| Formula | System | Method | Remark | Result |
|---|---|---|---|---|
| amorphous InGaZnO_x (In/Ga/Zn molar ratio 1/1/2) | O atom (neighbours Zn at 1.95 Å (which has 5 O), Zn at 1.96 Å (4 O), Zn at 2.07 Å (4 O), In at 2.20 Å (4 O); 3.38 Å from the defect) at an O vacancy (charge 0; the missing O was bonded to 2 In and 2 Zn; nearest metals Zn at 1.7 Å, In at 1.7 Å, In at 2.3 Å, Zn at 3.0 Å and Ga at 3.5 Å) | DFT (r2SCAN) | such values missed their lab check; a learned potential made the glass; the structure isn't a minimum in HSE06; the sign means little, as η is near 1 | ¹⁷O quadrupole coupling C_Q (eQV_zz/h) -0.90 MHz; EFG tensor asymmetry 0.89 |
| amorphous InGaZnO4 of low density (5.24 g/cm³) | O atom (bonded to 1 In, 1 Ga and 1 Zn; 3.01 Å from the defect) at interstitial H (charge -1; as H on metal; nearest metals Zn at 1.7 Å, Zn at 1.8 Å, Zn at 3.5 Å, Ga at 3.6 Å and In at 3.7 Å) | LAK on r2SCAN geometries | such values missed their lab check; a learned potential made the glass; usually not the lowest form at this charge; includes a lasting rearrangement of the glass | ¹⁷O quadrupole coupling C_Q (eQV_zz/h) 4.89 MHz |
| non-crystalline In-Zn oxide of metal composition In:Zn = 1:1 | O atom (of a hydroxyl; neighbours In at 2.09 Å (which has 5 O), Zn at 2.21 Å (5 O), In at 2.24 Å (6 O); H at 1.005 Å; 1.0 Å from the defect) at interstitial H (charge +1; as a hydroxyl; nearest metals In at 2.5 Å, In at 2.7 Å, In at 2.7 Å, Zn at 2.8 Å and Zn at 2.9 Å) | HSE06 on r2SCAN geometries | such values missed their lab check; a learned potential made the glass; includes a lasting rearrangement of the glass; the sign means little, as η is near 1 | ¹⁷O quadrupole coupling C_Q (eQV_zz/h) 4.76 MHz; EFG tensor asymmetry 0.73 |
| amorphous InGaZnO_x (In/Ga/Zn molar ratio 5/1/3) | O atom (bonded to 3 In and 1 Zn at 2.01 to 2.22 Å), quenched structure 3, no defects | DFT (r2SCAN) | such values missed their lab check; a learned potential made the glass | ¹⁷O quadrupole coupling C_Q (eQV_zz/h) 1.60 MHz; EFG tensor asymmetry 0.54 |
| amorphous InGaZnO_x (In/Ga/Zn molar ratio 3/1/2) | O atom (bonded to 3 In and 1 Ga; 3.15 Å from the defect) at interstitial H (charge +1; as a hydroxyl; nearest metals In at 2.6 Å, In at 2.7 Å, In at 2.8 Å, Ga at 2.8 Å and In at 2.9 Å) | DFT (r2SCAN) | such values missed their lab check; a learned potential made the glass | ¹⁷O quadrupole coupling C_Q (eQV_zz/h) 3.25 MHz; EFG tensor asymmetry 0.47 |
| amorphous InGaZnO_x (In/Ga/Zn molar ratio 2/1/3) | O atom (bonded to 1 In, 1 Ga and 2 Zn; 3.70 Å from the defect) at an O vacancy holding two H (charge +2; as one H on metal and a hydroxyl; the missing O was bonded to 1 In and 3 Zn; nearest metals Zn at 1.7 Å, Zn at 2.2 Å, Zn at 2.2 Å, In at 2.5 Å and Zn at 3.0 Å) | HSE06 on r2SCAN geometries | such values missed their lab check; a learned potential made the glass | ¹⁷O quadrupole coupling C_Q (eQV_zz/h) -3.24 MHz |
| amorphous InGaZnO_x (In/Ga/Zn molar ratio 2/1/1) | O atom (bonded to 2 In and 1 Ga at 1.87 to 2.14 Å), quenched structure 6, no defects | LAK on r2SCAN geometries | such values missed their lab check; a learned potential made the glass | ¹⁷O quadrupole coupling C_Q (eQV_zz/h) 4.67 MHz |
| amorphous InGaZnO_x (In/Ga/Zn molar ratio 1/1/4) | O atom (bonded to 4 Zn; 3.73 Å from the defect) at interstitial H (charge -1; as a hydroxyl; nearest metals Zn at 2.5 Å, Zn at 2.5 Å, Zn at 2.5 Å, Zn at 2.6 Å and Zn at 3.1 Å) | LAK on r2SCAN geometries | such values missed their lab check; a learned potential made the glass; metals trap two of the electrons, and in HSE06 such forms are almost never as stable as charge +1 | ¹⁷O quadrupole coupling C_Q (eQV_zz/h) 2.27 MHz |
| amorphous InGaZnO_x (In/Ga/Zn molar ratio 2/2/1) | O atom (bonded to 1 In, 1 Ga and 1 Zn; 3.74 Å from the defect) at interstitial H (charge -1; as a hydroxyl; nearest metals In at 2.6 Å, In at 2.6 Å, In at 2.8 Å, Zn at 3.1 Å and In at 3.2 Å) | LAK on r2SCAN geometries | such values missed their lab check; a learned potential made the glass; metals trap two of the electrons, and in HSE06 such forms are almost never as stable as charge +1; includes a lasting rearrangement of the glass | ¹⁷O quadrupole coupling C_Q (eQV_zz/h) 4.91 MHz |
| amorphous Ga-Zn oxide (Ga:Zn = 2:1) | O atom (bonded to 3 Ga at 1.83 to 1.93 Å), defect-free, quenched sample 2 | DFT (r2SCAN) | such values missed their lab check; a learned potential made the glass | ¹⁷O quadrupole coupling C_Q (eQV_zz/h) 3.59 MHz; EFG tensor asymmetry 0.78 |
| non-crystalline In-Zn oxide of metal composition In:Zn = 1:3 | O atom (neighbours Zn at 1.94 Å (which has 4 O), In at 2.03 Å (5 O), Zn at 2.06 Å (4 O), Zn at 2.09 Å (6 O); 2.53 Å from the defect) at interstitial H (charge -1; as H on metal; nearest metals Zn at 1.7 Å, Zn at 1.7 Å, Zn at 2.9 Å, In at 2.9 Å and Zn at 3.1 Å) | DFT (r2SCAN) | such values missed their lab check; a learned potential made the glass; usually not the lowest form at this charge | ¹⁷O quadrupole coupling C_Q (eQV_zz/h) -3.05 MHz; EFG tensor asymmetry 0.78 |
| non-crystalline In-Ga oxide of metal composition In:Ga = 1:5 | O atom (bonded to 3 Ga at 1.88 to 1.91 Å), quenched structure 2, no defects | LAK on r2SCAN geometries | such values missed their lab check; a learned potential made the glass | ¹⁷O quadrupole coupling C_Q (eQV_zz/h) 6.04 MHz |
| amorphous Ga2O3 | O atom (bonded to 3 Ga; 3.53 Å from the defect) at interstitial H (charge +1; as a hydroxyl; nearest metals Ga at 2.5 Å, Ga at 2.6 Å, Ga at 2.6 Å, Ga at 3.2 Å and Ga at 3.3 Å) | LAK on r2SCAN geometries | such values missed their lab check; a learned potential made the glass | ¹⁷O quadrupole coupling C_Q (eQV_zz/h) 5.76 MHz |
| amorphous InGaZnO_x (In/Ga/Zn molar ratio 1/2/1) | O atom (bonded to 1 In and 2 Ga; 3.74 Å from the defect) at an O vacancy (charge +2; the missing O was bonded to 2 Ga and 1 Zn; nearest metals Zn at 2.1 Å, Ga at 2.7 Å, Ga at 2.9 Å, Ga at 3.3 Å and Ga at 3.3 Å) | HSE06 on r2SCAN geometries | such values missed their lab check; a learned potential made the glass; includes a lasting rearrangement of the glass | ¹⁷O quadrupole coupling C_Q (eQV_zz/h) 5.86 MHz |
| amorphous In-Ga oxide (In:Ga = 1:2) | O atom (bonded to 3 Ga; 3.08 Å from the defect) at an O vacancy (charge +2; the missing O was bonded to 1 In and 2 Ga; nearest metals Ga at 1.8 Å, Ga at 2.2 Å, In at 2.7 Å, Ga at 3.5 Å and Ga at 3.5 Å) | DFT (r2SCAN) | such values missed their lab check; a learned potential made the glass; includes a lasting rearrangement of the glass | ¹⁷O quadrupole coupling C_Q (eQV_zz/h) 4.77 MHz; EFG tensor asymmetry 0.60 |
| amorphous InGaZnO_x (In/Ga/Zn molar ratio 5/1/6) | O atom (bonded to 1 In, 1 Ga and 1 Zn; 2.70 Å from the defect) at an O vacancy holding one H (charge -1; as H on metal; the missing O was bonded to 1 In, 1 Ga and 2 Zn; nearest metals Zn at 1.9 Å, Ga at 1.9 Å, In at 2.2 Å, Zn at 2.3 Å and Zn at 3.4 Å) | DFT (r2SCAN) | such values missed their lab check; a learned potential made the glass; it may ionize in a larger cell; metals trap two of the electrons, and in HSE06 such forms are almost never as stable as charge +1 | ¹⁷O quadrupole coupling C_Q (eQV_zz/h) 3.43 MHz; EFG tensor asymmetry 0.62 |
| amorphous Ga-Zn oxide (Ga:Zn = 1:2) | O atom (bonded to 1 Ga and 3 Zn; 3.25 Å from the defect) at interstitial H (charge -1; as a hydroxyl; nearest metals Ga at 2.4 Å, Zn at 2.5 Å, Zn at 2.5 Å, Zn at 2.6 Å and Zn at 3.0 Å) | LAK on r2SCAN geometries | such values missed their lab check; a learned potential made the glass; it may ionize in a larger cell; metals trap two of the electrons, and in HSE06 such forms are almost never as stable as charge +1 | ¹⁷O quadrupole coupling C_Q (eQV_zz/h) 1.76 MHz |
| non-crystalline In-Zn oxide of metal composition In:Zn = 5:1 | O atom (bonded to 3 In and 1 Zn; 1.85 Å from the defect) at interstitial H (charge +1; as a hydroxyl; nearest metals In at 2.4 Å, Zn at 2.5 Å, In at 2.6 Å, Zn at 2.9 Å and In at 3.2 Å) | HSE06 on r2SCAN geometries | such values missed their lab check; a learned potential made the glass | ¹⁷O quadrupole coupling C_Q (eQV_zz/h) 1.68 MHz |
| amorphous In-Ga-Zn oxide (In:Ga:Zn = 4:1:1) | O atom (bonded to 3 In and 1 Zn at 2.11 to 2.19 Å), defect-free, quenched sample 1 | DFT (r2SCAN) | such values missed their lab check; a learned potential made the glass; the sign means little, as η is near 1 | ¹⁷O quadrupole coupling C_Q (eQV_zz/h) 1.82 MHz; EFG tensor asymmetry 0.98 |
| amorphous InGaZnO_x (In/Ga/Zn molar ratio 1/3/2) | O atom (bonded to 1 In, 1 Ga and 2 Zn; 3.04 Å from the defect) at an O vacancy holding one H (charge -1; as H on metal; the missing O was bonded to 1 Ga and 3 Zn; nearest metals Ga at 1.6 Å, Zn at 1.6 Å, Ga at 2.0 Å, Ga at 3.2 Å and Ga at 3.3 Å) | DFT (r2SCAN) | such values missed their lab check; a learned potential made the glass; it may ionize in a larger cell; metals trap two of the electrons, and in HSE06 such forms are almost never as stable as charge +1 | ¹⁷O quadrupole coupling C_Q (eQV_zz/h) -2.85 MHz; EFG tensor asymmetry 0.24 |
| non-crystalline Ga-Zn oxide of metal composition Ga:Zn = 1:5 | O atom (bonded to 4 Zn at 1.93 to 1.96 Å), quenched structure 2, no defects | LAK on r2SCAN geometries | such values missed their lab check; a learned potential made the glass | ¹⁷O quadrupole coupling C_Q (eQV_zz/h) -1.29 MHz |